DFT results

Formula	Space group	Case	Functional	Result
MoNbS2Se2	P-6m2	in the unit cell of MoVS2Se2	rVV10	density of states within about 0.2 eV of the Fermi level 0.590 states/eV per atom
B11 AgTi	P4/nmm	-	DFT-r2SCAN	density of states within about 0.2 eV of the Fermi level 0.499 states/eV per atom; Drude plasma energy (mean over directions) 4.447 eV; Drude plasma energy (in the basal plane) 4.831 eV; Drude plasma energy (along c) 3.558 eV; resistivity times mean free path, ρλ (mean over directions) 17.51 10⁻¹⁶ Ω m²; resistivity times mean free path, ρλ (in the basal plane) 16.55 10⁻¹⁶ Ω m²
ScAgGa2	P4/mmm	-	rSCAN	density of states within about 0.2 eV of the Fermi level 0.462 states/eV per atom; mean Fermi velocity 6.949 10⁵ m/s
MgTiAuAg	F-43m	-	DFT-HSE06	density of states within about 0.2 eV of the Fermi level 0.421 states/eV per atom; mean Fermi velocity 5.414 10⁵ m/s